DFT results

formula; symmetry; system; method; remark; result; expt.
monoclinic SnHgSTe; P2/m, no. 10; -; PBEsol; -; density of states N(E) averaged over approximately EF ± 0.2 eV 0.295 states/eV per atom; -
L12 Ir3Sc; Pm-3m, no. 221; -; TM; -; "density of states N(E) averaged over approximately EF ± 0.2 eV 1.018 states/eV per atom; Fermi-surface average of vF 3.959 10⁵ m/s"; -
TaRh2; Cmcm; -; PBEsol; -; density of states N(E) averaged over approximately EF ± 0.2 eV 0.666 states/eV per atom; -
tetragonal Al4Cu3La2Mg; P-4m2, no. 115; -; PBEsol; doubtful; density of states N(E) averaged over approximately EF ± 0.2 eV 0.709 states/eV per atom; -
ZrWMn4; F-43m; -; HSE06; -; density of states N(E) averaged over approximately EF ± 0.2 eV 0.663 states/eV per atom; -
orthorhombic AlZr3N; Cmcm, no. 63; +1.5% uniaxial strain along [001]; MS0; -; density of states N(E) averaged over approximately EF ± 0.2 eV 0.528 states/eV per atom; -
hexagonal NbHfGe2; P-6m2, no. 187; at 5 GPa; HSE06; -; "density of states N(E) averaged over approximately EF ± 0.2 eV 0.380 states/eV per atom; Fermi-surface average of vF 6.880 10⁵ m/s"; -
orthorhombic Hg2MgSeTe2; Immm, no. 71; on the lattice of MgCd2SeTe2; MVS; -; density of states N(E) averaged over approximately EF ± 0.2 eV 0.230 states/eV per atom; -
Ag2CuIn2; C2/m; -; OFR2; -; density of states N(E) averaged over approximately EF ± 0.2 eV 0.290 states/eV per atom; -
orthorhombic Ag3Re5; Cmm2, no. 35; -; PBEsol; -; density of states N(E) averaged over approximately EF ± 0.2 eV 0.759 states/eV per atom; -
hexagonal In3ZnRh2Y3; P-62m, no. 189; -; v2-sregTM; -; density of states N(E) averaged over approximately EF ± 0.2 eV 0.617 states/eV per atom; -
vanadium(IV) oxide(R); -; -; r2SCAN+rVV10; -; "density of states N(E) averaged over approximately EF ± 0.2 eV 0.456 states/eV per atom; spin polarization ratio near the Fermi energy 100 %; largest local magnetic moment (spin contribution) 1.117 μB"; -
MnP-type ZrTe; Pnma; at 1 GPa; HSE12s; -; density of states N(E) averaged over approximately EF ± 0.2 eV 0.312 states/eV per atom; -
hexagonal PbAl2GaLa2; P-6m2, no. 187; -; LAK; -; density of states N(E) averaged over approximately EF ± 0.2 eV 0.378 states/eV per atom; -
orthorhombic Ir4Nb3HfCa2; C222, no. 21; -; HSE06; -; density of states N(E) averaged over approximately EF ± 0.2 eV 0.274 states/eV per atom; -
rhombohedral Al4CuCaGe2; R-3m, no. 166; -; PBEsol; -; density of states N(E) averaged over approximately EF ± 0.2 eV 0.208 states/eV per atom; -
D022 zirconium trialuminide; -; -; optB88-vdW; -; "density of states N(E) averaged over approximately EF ± 0.2 eV 0.355 states/eV per atom; Fermi-surface average of vF 5.832 10⁵ m/s; G_VRH 76.94 GPa; VRH-averaged elastic modulus E 181.7 GPa; stiffness matrix element C11 176.8 GPa; stiffness matrix element C12 80.42 GPa"; ZrAl3 (phase not stated): Young's modulus 196 GPa (phase of the measured sample not explicitly stated)
tetragonal Cu3CoSc4; P4/mmm, no. 123; -1.2% biaxial strain in the (001) plane; HSE06; -; "density of states N(E) averaged over approximately EF ± 0.2 eV 0.521 states/eV per atom; spin polarization ratio near the Fermi energy 3.67 %"; -
Sn2Pb3Si3; Amm2; -0.75% biaxial strain in the (001) plane; r2SCAN; doubtful: the k-mesh, or the interpolation on it, may be too coarse; density of states N(E) averaged over approximately EF ± 0.2 eV 0.115 states/eV per atom; -
tetragonal Co8Ag; I4/mmm, no. 139; -; PBEsol; -; "density of states N(E) averaged over approximately EF ± 0.2 eV 0.980 states/eV per atom; spin polarization ratio near the Fermi energy -67.90 %; largest local magnetic moment (spin contribution) 1.634 μB; orbital magnetic moment of the most magnetic element 0.076 μB"; -
monoclinic Ru2La3Ge3; C2/m, no. 12; -; HSE06; -; density of states N(E) averaged over approximately EF ± 0.2 eV 0.386 states/eV per atom; -
Hf3Au5; P4/mmm; -; MS2; -; density of states N(E) averaged over approximately EF ± 0.2 eV 0.521 states/eV per atom; -
monoclinic Mo3Ti4; Cm, no. 8; at 15 GPa; PBEsol; -; density of states N(E) averaged over approximately EF ± 0.2 eV 1.119 states/eV per atom; -
rhombohedral BiPd6As; R-3m, no. 166; -; PBEsol; -; density of states N(E) averaged over approximately EF ± 0.2 eV 0.604 states/eV per atom; -